Compound  System  Functional  Hirshfeld partial charge on titanium [e]  Least positive Hirshfeld partial charge on a methoxide ligand [e]  Most positive Hirshfeld fragment charge of a methoxo (OCH₃) ligand [e]  Trimethylsiloxo ligand Hirshfeld charge [e]  Hirshfeld ρs(Ti)  Spin population on each methoxido ligand from Hirshfeld analysis
gaseous Ti(OMe)3(OSiMe3)⁺  doublet, cation of: trimethoxo(trimethylsiloxo)titanium  ωB97X-D3(BJ)  0.70  -0.11  -0.07  0.55  0.00  0